Simulation summary

HSE06 run on K₂PdAs₂ (Cmcm, orthorhombic), (010) face, outermost layer K, subsurface 2 As, from the bulk band edges finished: valence band maximum below the vacuum level = 2.41 eV
HSE06 run on RuPS (P2₁/c, monoclinic), (100) face, outermost layer S, subsurface Ru, from the bulk band edges finished: valence band maximum below the vacuum level = 5.99 eV
r2SCAN+U run on MnGeO₄ (Cmmm, orthorhombic), (100) face, outermost layer O, subsurface MnGeO₂, from the bulk band edges finished: valence band maximum below the vacuum level = 8.00 eV
HSE06 run on GeSiS₄ (I-4, tetragonal), (110) face, outermost layer Ge, subsurface S, from the bulk band edges finished: valence band maximum below the vacuum level = 6.55 eV